We ran r²SCAN on ordered Cd0.75Hg0.25Sn0.5Si0.5P2 in C2, #5 and found that its formation energy is -0.13 eV per atom. We ran r2SCAN+rVV10 on the Ir3Y(100) surface in C2/m, #12 (4.3-Å-thick slab) and found that its workfunction is 4.38 eV. When CuBaTe2 in P4/nmm, #129 is calculated with r²SCAN, the average volume per atom is 31.1 Å³/atom. When a sheet of ZrSnSSe3 in Pm (1 layer) is calculated with MS0, the calculated electronic band gap is 1.04 eV. When As substituting for Au in Au3Cu in Pm-3m (1 in 24) is calculated with HSE06, the ΔE_sub is 0.82 eV. We ran PET-OMat-S (machine-learned potential) on RuFe2CrNb2 in C2/m, #12 and found that its average volume per atom is 13.9 Å³/atom. We ran HISS on the (110) surface of Rh2NiGe in Fm-3m (8.3 Å film) (remark: doubtful: the run may have ended in a false, metastable or unconverged electronic or spin state) and found that its density of electronic states g(E) within roughly 0.2 eV on either side of the Fermi level is 0.259 states/eV per atom, its near-E_F spin polarization is 9.96 % and its maximum atom-resolved spin moment is 1.375 μ_B. We ran PBEsol on Ag(Cu) (13-fold site) in Cu3Ta in P4/mmm, #123 (1 in every 24 substituted) (remark: doubtful: it relaxed to a cell whose proportions differ from the given one's by over 8%) and found that its density of electronic states g(E) within roughly 0.4 eV on either side of the Fermi level is 0.579 states/eV per atom. When neutral Co(Li) in Co2LiO4 in Fd-3m, #227 (calculated in a cell of 28 atoms) is calculated with r2SCAN+rVV10, the density of electronic states g(E) within roughly 0.4 eV on either side of the Fermi level is 0.702 states/eV per atom, the near-E_F spin polarization is 41.93 %, the total spin magnetic moment of the cell is 0.565 μ_B and the maximum atom-resolved spin moment is 2.478 μ_B. We ran r²SCAN on a film, in (110) orientation, of Ag5Zr3 (about 7 Å thick, with zinc in place of the outermost silver) and found that its workfunction is 4.00 eV. We ran LDA on AlGaSbAs in Cmmm and found that its calculated electronic band gap is 0.00 eV. We ran PBEsol on the CdSr2O3(100) surface in Immm, #71 (10.6-Å-thick slab) and found that its ionization energy is 3.65 eV. When SnMo3S5Se3 in P3m1, #156 is calculated with GFN1-xTB (tight binding) (remark: doubtful: it relaxed to a cell whose proportions differ from the given one's by over 8%), the calculated widest band gap in the vicinity of the Fermi level is 0.334 eV and the calculated gap between the highest occupied and lowest unoccupied levels is 0.334 eV. We ran r²SCAN on AgY5Se4 in C2/m, #12 and found that its average volume per atom is 24.5 Å³/atom. We ran r2SCAN+D3(BJ)-ATM+SOC on ordered Mg0.5Hg0.25Zn0.25S in I-42m, #121 and found that its calculated E_g (direct) is 2.184 eV. We ran r2SCAN+SOC on Sb(Si) in Cu2LaGeSi in I4mm, #107 (1 in every 5 substituted) (remark: doubtful: it includes the strain energy of another functional's geometry) and found that its ΔE_sub is -0.03 eV. When Pb substituting for V in Zn3V2O8 in Cmce (1 in 4) is calculated with r2SCAN+rVV10, the total spin magnetic moment of the cell is 0.960 μ_B and the maximum atom-resolved spin moment is 0.176 μ_B. When ordered In0.625Ga0.375Se in P3m1, #156 is calculated with RS-DDH, the calculated widest band gap in the vicinity of the Fermi level is 1.252 eV and the calculated gap between the highest occupied and lowest unoccupied levels is 1.252 eV. When neutral V(P) (site 4 of 7) in ordered In0.875Ga0.125P0.875Sb0.125 in Cm, #8 (32-atom host supercell, chemical potentials taken from the elemental phases) is calculated with r2SCAN+rVV10 (remark: doubtful), the energy of formation is 2.39 eV. When a free-standing 2D crystal of SrGe2I6 in C2/m, #12 (1-layer slab) is calculated with LDA (remark: doubtful: it includes the strain energy of another functional's geometry), the formation energy is -1.08 eV per atom. We ran HSE06 on the VNb2HfN4(11-20) surface in P3m1, #156 (4.4-Å-thick slab) (remark: doubtful: it includes the strain energy of another functional's geometry) and found that its E_surf is 2.48 J/m². We ran r²SCAN on a film, in (100) orientation, of Al2AuPtLa (around 9 Å in thickness, indices relative to the ordered structure's axes, outermost Al exchanged for Ga) and found that its calculated electronic band gap is 0.00 eV. When CaK2Br4 in C2/m, #12 is calculated with r²SCAN (remark: doubtful), the directional harmonic mean hole mass ⟨1/m_h*⟩⁻¹ is 1.438 mₑ. When the MgSr5(10-10) surface in P-62m, #189 (18.2-Å-thick slab) is calculated with HSE06, the workfunction is 2.52 eV. When the In3Pt2Y2(100) surface in C2/m, #12 (9.5-Å-thick slab) is calculated with MVS, the workfunction is 3.77 eV. When the (001) surface of Nb4Au in C2/m (5.4 Å film) is calculated with PBEsol, the workfunction is 3.87 eV. We ran MS0 on ordered AcLa2O4I0.5Br0.5 in I4/mmm, #139 (remark: doubtful: it includes the strain energy of another functional's geometry) and found that its formation energy is -3.45 eV per atom. When the (001) surface of NbPtAu in Cmcm (4.6 Å film) is calculated with MS1, the density of electronic states g(E) within roughly 0.2 eV on either side of the Fermi level is 0.900 states/eV per atom. We ran r2SCAN+SOC on SnHgCu2S2Te2 in Fmm2, #42 and found that its density of electronic states g(E) within roughly 0.4 eV on either side of the Fermi level is 0.139 states/eV per atom. When HfIn2SiO7 in Cm, #8 is calculated with PBEsol (remark: doubtful: the cell and its end members may not have kept one structure), the excess enthalpy over a mechanical mixture of C2/m In2Hf2O7 and C2/m In2Si2O7 is 1.922 meV atom⁻¹. We ran PBEsol on neutral U(Ni) in AlNi4U in F-43m, #216 (calculated in a cell of 24 atoms) and found that its density of electronic states g(E) within roughly 0.4 eV on either side of the Fermi level is 1.349 states/eV per atom. We ran r²SCAN on a film, in (001) orientation, of Au2Sr3Ge2 (around 14 Å in thickness, indices relative to the ordered structure's axes, outermost Sr exchanged for Na) and found that its workfunction is 2.82 eV.